Computed values

A Zn substitutional on Al (Zn_Al) in hexagonal Al1 C1 Ta2 [P63/mmc] was studied in r2SCAN, where its μ(Zn) equals 0 Bohr magnetons, its Ω_rel equals -0.2 Å3, its nearest Zn–Ta separation equals 2.85 Å and its nearest Zn–Al separation equals 3.04 Å.